{"compound": "amorphous In-Ga oxide (In:Ga = 3:1)", "system": "In atom (bonded to 6 O at 2.07 to 2.39 Å), defect-free, quenched sample 8", "method": "r2SCAN with semicore states", "remark": "such values missed their lab check, which had only other elements; a learned potential made the glass", "¹¹⁵In C_Q [MHz]": 308}
{"compound": "α-Al₂O₃(0001) (hydroxylated, bridging OH: 15.3 nm⁻²)", "system": "band of the O-C stretch of CH3 bonded to O (2 modes per cell) at the reacting site after the step O-H* + SiPh(OMe)3 → O-SiPh(OMe)2* + MeOH, 1.4 nm² cell", "method": "r2SCAN+rVV10", "remark": "the product may have lower forms", "mean length of the bonds involved in the stretch [Å]": 1.424, "Cartesian spring constant between the bonded atoms along the internuclear axis [eV/Å²]": 20.7, "contribution of the assigned motion to the band [%]": 73}
{"compound": "AlN", "system": "silicon-yttrium pair (Si_Al–Y_Al), charge 0, spin 1/2, about C1 symmetry, nucleus: Al with 4 N at 1.86 to 1.96 Å, 2.97 Å from the atom with the most spin", "method": "HSE", "remark": "the isotropic part lacks core polarization", "smallest-magnitude principal component of A(²⁷Al) [MHz]": -0.53, "²⁷Al principal hyperfine constant Aii (middle in magnitude) [MHz]": -0.72, "principal ²⁷Al hyperfine coupling of largest magnitude [MHz]": 20.2}
{"compound": "OsAl", "space_group": "#221", "system": "freestanding 0.85-nm-thick (110)-oriented thin film, 4 atomic layers, 300 K, current along [001]", "method": "RPBE on rescaled r2SCAN geometries", "remark": "not checked against measurements", "G_ball/W [G₀/nm]": 11.6, "Sharvin conductance per unit cross section GSh/A [×10¹⁵ S/m²]": 1.04, "ratio of ballistic conductance per cross-sectional area to that of the bulk": 0.848, "σ/σ_bulk in the constant relaxation time approximation with τ = τ_bulk": 0.652}
{"compound": "monoclinic Ga₂O₃", "system": "niobium substituting for gallium (Nb_Ga), charge +1, spin 1/2, on the Ga site with 6 O at a mean 2.00 Å, about Cs symmetry, nucleus: O with 2 Ga at 1.88 Å and 1 Nb at 1.97 Å, 1.97 Å from the atom with the most spin", "method": "HSE", "local p-channel spin population (PAW-sphere projection) [electrons]": -0.012}
{"compound": "an adatom of Re on free-standing monolayer 2H-WS2", "method": "r2SCAN+rVV10", "ground-state charge for electron chemical potential at midgap [e]": 0.00}
{"compound": "MgO", "space_group": "Fm-3m", "system": "Bi on Mg's site, charge +3", "method": "r²SCAN", "off-center displacement of Bi [Å]": 0.00}
{"compound": "amorphous In-Zn-O with In:Zn = 1:1", "system": "O atom (bonded to 2 In and 2 Zn at 1.95 to 2.34 Å), defect-free, quenched sample 5", "method": "r2SCAN with semicore states", "remark": "such values missed their lab check; a learned potential made the glass", "C_Q(¹⁷O) [MHz]": -3.46}